Simulation summary

HfTa2B2 (space group P4/mbm) by r2SCAN → shear modulus 164 GPa, Young's modulus 397 GPa
magnesium cadmium iron oxide MgCdFe<sub>4</sub>O<sub>8</sub> (space group F-43m, #216) by r²SCAN+U → shear modulus 61 GPa, Young's modulus 164 GPa
Fe<sub>5</sub>GeB<sub>2</sub> (space group I4/mcm, #140) by r2SCAN → shear modulus 114 GPa, Young's modulus 287 GPa
Fe<sub>2</sub>O(BO<sub>3</sub>) (space group P2<sub>1</sub>/c, #14) by r²SCAN+U → shear modulus 57 GPa, Young's modulus 153 GPa
NaSrYH6 (space group P3) by r2SCAN → shear modulus 33 GPa, Young's modulus 78 GPa
Al<sub>5</sub>Sb<sub>3</sub>Te<sub>3</sub> (space group Pmm2, #25) by r2SCAN → shear modulus 23 GPa, Young's modulus 57 GPa
spinel MnV<sub>2</sub>O<sub>4</sub> by r2SCAN → shear modulus 47 GPa, Young's modulus 129 GPa
Ge<sub>3</sub>Te<sub>4</sub> (space group R-3m, #166) by r2SCAN → shear modulus 4 GPa, Young's modulus 12 GPa
Hf-Zr-Rh compound HfZr<sub>2</sub>Rh<sub>3</sub> (space group P-3m1, #164) by PBEsol → shear modulus 18 GPa, Young's modulus 53 GPa
silver platinum oxide AgPtO<sub>2</sub> (space group P2/m, #10) by r2SCAN → shear modulus 29 GPa, Young's modulus 80 GPa
VO(SeO<sub>3</sub>) (space group P2<sub>1</sub>/c, #14) by r2SCAN → shear modulus 34 GPa, Young's modulus 85 GPa
bismuth manganese telluride Bi<sub>2</sub>MnTe<sub>4</sub> (space group R-3m, #166) by r²SCAN+rVV10 → shear modulus 19 GPa, Young's modulus 47 GPa